## pristine Ir(111), reaction Hf(NMe2)4 → C8H23HfN4* + H* (by C-H scission; Hf(NMe2)4 = tetrakis(dimethylamido)hafnium) at a full inhibitor layer of aniline (bound by aniline → aniline*; 1.3 per nm²), less one molecule per cell,, 1.59 nm² cell
r2SCAN+rVV10 results
Bader charge of the reacting Ir atom at the transition state: 0.00 e
Bader charge of the reacting C atom at the transition state: 0.26 e
Bader charge of the reacting H atom at the transition state: 0.04 e

## amorphous Si3N4 with 4.3×10¹⁴ cm⁻² NH2 and 4.3×10¹⁴ cm⁻² NH, reaction N-H* + Ir(MeCp)(chd) → N-Ir(chd)* + MeCpH (Ir(MeCp)(chd) = (1,3-cyclohexadiene)(methylcyclopentadienyl)iridium), 1.16 nm² cell
r2SCAN+rVV10 results
remark: one patch of a glass that a learned potential made; the slab has a lower form
Bader charge of the reacting Ir atom at the transition state: 0.74 e